Calculations on hydroxyl-terminated anatase TiO2(001) (4.7 μ1-OH nm⁻²) after HCl adsorption at 1.6 nm⁻² (1.28 nm^2 surface supercell) with r2SCAN+rVV10 (remark: from a provisional projection) yield a pre-modification mean ICOHP of the back bonds to Ti that survive, at surface O that becomes bonded to 1 added H of -6.21 eV and a ⟨ICOHP⟩ of intact O–Ti backbonds, after modification, surface O with 1 added H of -3.20 eV.